{"formula": "Pt4Ti3", "sg": "I4/mmm", "case": "+1.6% uniaxial strain along [100]", "xc": "DFT-r2SCAN", "lattice constant c [Å]": 19.87, "density [g/cm³]": 13.74, "mean distance to the nearest neighbour [Å]": 2.632, "shortest distance from Ti to its first shell of neighbours [Å]": 2.582, "longest distance from Ti to its first shell of neighbours [Å]": 3.399, "mean transverse strain [%]": -0.666}
{"formula": "rocksalt magnesium selenide", "case": "-1.5% uniaxial strain along [111]", "xc": "SCAN+rVV10", "volume [Å³ per atom]": 20.0}
{"formula": "ordered PtSe1.2Te0.8", "sg": "P3m1", "case": "at 2 GPa", "xc": "optB86b-vdW", "density of states within about 0.4 eV of the Fermi level [states/eV per atom]": 0.335}
{"formula": "ordered Mg0.75Hg0.25S", "sg": "P-43m", "xc": "GAM", "lowest optical phonon at the zone centre (negative if imaginary) [cm⁻¹]": 54.66, "mean electronic relative permittivity": 4.602, "long-wavelength refractive index (mean over directions)": 2.145, "birefringence (extraordinary less ordinary index)": 0.000}
{"formula": "CuPt2Ta", "sg": "Pmmm", "xc": "DFT (LDA)", "density of states within about 0.2 eV of the Fermi level [states/eV per atom]": 0.471, "mean Fermi velocity [10⁵ m/s]": 5.865}
{"formula": "ZrMnZn4", "sg": "F-43m", "xc": "MACE-MPA-0 (machine-learned potential)", "lowest optical phonon at the zone centre (negative if imaginary) [cm⁻¹]": 67.51}
{"formula": "BeZn3STe3", "sg": "R3m", "xc": "DFT-PBEsol", "elastic Debye temperature [K]": 268.6}
{"formula": "Cu2IrFe", "sg": "P4mm", "xc": "DFT-HSE06", "remark": "not the ground state", "volume [Å³ per atom]": 12.9}
{"formula": "Ni2Pt7", "sg": "P-31m", "case": "+2.4% biaxial strain in the (11-20) plane", "xc": "SevenNet-0 (machine-learned potential)", "volume [Å³ per atom]": 15.1}
{"formula": "CrBaF6", "sg": "R-3m", "xc": "r2SCAN+SOC", "remark": "doubtful: the run may have ended in a false, metastable or unconverged electronic or spin state", "density of states within about 0.2 eV of the Fermi level [states/eV per atom]": 0.631}
{"formula": "Na2SrMgBi2", "sg": "P-4m2", "xc": "AM05", "energy of formation [eV per atom]": -0.42}
{"formula": "CuAg2Mg", "sg": "I4/mmm", "case": "+2.4% biaxial strain in the (110) plane, other dimensions held", "xc": "DFT-r2SCAN", "mean distance to the nearest neighbour [Å]": 2.857, "shortest distance from Mg to its first shell of neighbours [Å]": 2.857, "longest distance from Mg to its first shell of neighbours [Å]": 2.939}
{"formula": "Ni6Ru3WMo2", "sg": "C2/m", "xc": "DFT-PBEsol", "energy of formation [eV per atom]": -0.04}
{"formula": "ScPdAs", "sg": "F-43m", "xc": "DFT (LDA)", "remark": "without LO-TO splitting", "top optical phonon [cm⁻¹]": 243}
{"formula": "PbMgGeO4", "sg": "Pmc21", "xc": "DFT-PBEsol", "density of states within about 0.4 eV of the Fermi level [states/eV per atom]": 0.155, "shear modulus (Hill average) [GPa]": 39.43, "Young's modulus (Hill average) [GPa]": 99.56, "Poisson's ratio (Hill average)": 0.263, "longitudinal speed of sound in a polycrystal [km/s]": 4.251, "transverse speed of sound in a polycrystal [km/s]": 2.413}
{"formula": "Ca2N2H", "sg": "C2/c", "xc": "PET-OMat-S (machine-learned potential)", "volume [Å³ per atom]": 15.0}
{"formula": "alpha-aluminum fluoride", "sg": "R-3c", "xc": "DFT-PBEsol", "mean electronic relative permittivity": 1.980, "long-wavelength refractive index (mean over directions)": 1.407, "birefringence (extraordinary less ordinary index)": 0.001, "measured": "refractive index = 1.385"}
{"formula": "Mg2CaAsP", "sg": "P-3m1", "case": "2 + 2 superlattice", "xc": "PET-MAD-S 1.6 (machine-learned potential)", "mean lattice thermal conductivity at 300 K [W/(m K)]": 5.160, "lattice thermal conductivity across the c axis at 300 K [W/(m K)]": 6.099, "lattice thermal conductivity along the c axis at 300 K [W/(m K)]": 3.281, "mean lattice thermal conductivity at 300 K with a single isotope of each element [W/(m K)]": 5.243}
{"formula": "CaMgGe", "sg": "P4/nmm", "xc": "DFT-PBEsol", "lowest optical phonon at the zone centre (negative if imaginary) [cm⁻¹]": 106.6}
{"formula": "LaAsS2", "sg": "Cm", "xc": "DFT-r2SCAN", "mean electron mass [electron masses]": 0.56}
{"formula": "Sn2ScLiO6", "sg": "R3", "xc": "DFT-r2SCAN", "volume [Å³ per atom]": 11.5}
{"formula": "CuGePO", "sg": "R3m", "xc": "SevenNet-0 (machine-learned potential)", "remark": "without LO-TO splitting", "top optical phonon [cm⁻¹]": 577}
{"formula": "W3TaN4", "sg": "Cmm2", "xc": "DFT-r2SCAN", "energy of formation [eV per atom]": -0.46}
{"formula": "Pt2Ru", "sg": "P-3m1", "xc": "DFT-PBEsol", "volume [Å³ per atom]": 14.5}
{"formula": "GaAgSc", "sg": "Amm2", "xc": "DFT-r2SCAN", "volume [Å³ per atom]": 18.4}
{"formula": "Cu3SrBaO5", "sg": "Amm2", "case": "-3% biaxial strain in the (001) plane", "xc": "AM05", "density of states within about 0.2 eV of the Fermi level [states/eV per atom]": 0.326, "energy relative to the unstrained cell [meV/atom]": 14.23, "mean in-plane stress, positive in tension [GPa]": -5.620}
{"formula": "Hf3Ti3Mo2Ga4", "sg": "C2/m", "xc": "r2SCAN+SOC", "energy of formation [eV per atom]": -0.45}
{"formula": "Al2AgS3I", "sg": "Cm", "xc": "r2SCAN+SOC", "remark": "doubtful", "hole mass (harmonic mean over directions) [m_e]": 0.993}
{"formula": "CdK2GeO4", "sg": "I-4", "xc": "SevenNet-l3i5 (machine-learned potential)", "shear modulus (Hill average) [GPa]": 14.32, "Young's modulus (Hill average) [GPa]": 38.84, "elastic constant C11 [GPa]": 100.0, "elastic constant C12 [GPa]": 31.54, "elastic constant C13 [GPa]": 44.03, "elastic constant C33 [GPa]": 38.51}
{"formula": "Be4TeO3", "sg": "P-43m", "xc": "DFT-r2SCAN", "volume [Å³ per atom]": 10.4}
{"formula": "Al3AgTi", "sg": "P3m1", "xc": "DFT-HSE06", "volume [Å³ per atom]": 18.1}
{"formula": "AlTaZr4", "sg": "Amm2", "xc": "r2SCAN+rVV10", "volume [Å³ per atom]": 20.7}